DFT results

| Crystal | Space group | Functional | Result |
|---|---|---|---|
| ZrZnPN | P3m1 | r2SCANh | computed minimum direct energy gap 1.61 eV; computed Eg (with SOC) 0.60 eV; density 5.37 g/cm3; energy above the convex hull of competing phases 148 meV atom⁻¹ |
| KNaSrHgSbAs | Pmc2₁ | HSE06 hybrid DFT | computed minimum direct energy gap 0.63 eV |
| ordered Rb₀.₅Na₀.₅AlTe₂ | P4/mcc | HSE06 hybrid DFT | computed minimum direct energy gap 2.28 eV |
| Sc₆Si₁₀O₂₉ | C2 | HSE06 hybrid DFT | computed minimum direct energy gap 6.69 eV |
| half-Heusler LuPdSb | F-43m | HSE06 hybrid DFT | computed minimum direct energy gap 1.11 eV |
| BiCuO₂ | R3̄m | r2SCAN+U | computed minimum direct energy gap 2.28 eV |
| MgPt₃O₆ | C2/m | HSE06 hybrid DFT | computed minimum direct energy gap 2.55 eV; density 9.56 g/cm3; energy above the convex hull of competing phases 227 meV atom⁻¹ |
| CaPdO₃ | Cmcm | HSE06 hybrid DFT | computed minimum direct energy gap 2.51 eV |